{"formula": "CdInAlO4", "sg": "R3m", "xc": "SevenNet-0+D3(BJ) (machine-learned potential)", "volume [Å³ per atom]": 12.5}
{"formula": "Au2Ag3Pd3In2", "sg": "Pm", "xc": "SevenNet-l3i5 (machine-learned potential)", "bulk modulus [GPa]": 102}
{"formula": "Si2CO6", "sg": "C2", "case": "boron atom occupying a carbon lattice site, 1 out of 6", "xc": "r2SCAN+D4", "remark": "doubtful: the cell isn't fully relaxed", "net spin moment of the cell [μB]": 1, "largest spin moment on one atom [μB]": 0.258}
{"formula": "(010) Li2Ga2Se3S surface", "sg": "Cm", "case": "7.9-Å-thick slab", "xc": "GGA-PBEsol", "calculated smallest direct gap [eV]": 1.369}
{"formula": "Ge2Se3S", "sg": "P1", "xc": "GGA-PBEsol", "formation energy [eV per atom]": -0.25}
{"formula": "MgHgZnTe3", "sg": "P3m1", "xc": "GGA-PBEsol", "electron effective mass [electron masses]": 0.04}
{"formula": "(010) MgZn3O4 surface", "sg": "Amm2", "case": "11.7-Å-thick slab", "xc": "PBE+D3(BJ)", "remark": "doubtful: the cell's symmetry or starting geometry may have kept it from a lower structure", "ionization energy [eV]": 5.56}
{"formula": "La3LuZr4O14", "sg": "R-3m", "xc": "SevenNet-l3i5 (machine-learned potential)", "shear modulus (Hill average) [GPa]": 79.57, "Young's modulus (Hill average) [GPa]": 204.4, "highest zone-centre vibration of the computed cell [cm⁻¹]": 729.8}
{"formula": "B1 lead(II) selenide", "xc": "HSE06 hybrid DFT", "calculated band gap [eV]": 0.97, "experiment": "band gap = 0.26 eV (NaCl type, at L)"}
{"formula": "Pd3P2S8", "sg": "P-3m1", "case": "sheet, 2 layers", "xc": "PET-OMat-S+D3(BJ) (machine-learned potential)", "cleavage energy [J/m²]": 0.51}
{"formula": "Nb3Mo3N4", "sg": "P4mm", "xc": "GGA-PBEsol", "formation energy [eV per atom]": -0.92}
{"formula": "ZrSeS2", "case": "vanadium atom occupying a zirconium lattice site (next to 4 S and 4 Se) in a sheet, 1 out of 8", "xc": "r2SCAN meta-GGA", "lattice constant a [Å]": 3.661, "lattice constant b [Å]": 5.271, "height between the outermost atoms [Å]": 6.221, "mean distance from the doped site to its 8 nearest neighbours [Å]": 2.602, "change in area per atom [%]": -1.429}
{"formula": "(11-20) zinc germanium nitride surface", "sg": "R3m", "case": "9.7-Å-thick slab", "xc": "BLYP", "electron affinity [eV]": 4.75}
{"formula": "Zn2SeS", "sg": "P-4m2", "xc": "Stillinger-Weber (force field)", "shear modulus (Hill average) [GPa]": 35.23, "Young's modulus (Hill average) [GPa]": 92.76, "elastic constant C11 [GPa]": 122.0, "elastic constant C12 [GPa]": 55.13, "elastic constant C13 [GPa]": 69.56, "elastic constant C33 [GPa]": 127.8}
{"formula": "TiMoS2Te2", "sg": "P-6m2", "case": "phosphorus atom occupying a tellurium lattice site, 1 out of 8", "xc": "PBE+D3(BJ)", "substitution energy [eV]": 0.41}
{"formula": "Nb2Mo3", "sg": "C2/m", "case": "(100) surface, 13.0 Å film", "xc": "r2SCAN+rVV10", "work function [eV]": 4.10}